Q: What does DFT-r2SCAN give for LaNiGa (11$\bar{2}$0) in P6$_3$/mmc (6.4 Å thin film)?
A: The avg. NN distance r$_{NN}$ is 2.598 Å, the z$_{max}$ − z$_{min}$ of the slab's atomic positions is 4.310 Å and the minimum nearest-neighbour distance is 2.328 Å.

Q: What does DFT (LDA) give for Sc$_6$O$_5$ in C2/m (remark: doubtful: it includes the strain energy of another functional's geometry)?
A: The ΔH$_f$ is -3.11 eV/atom.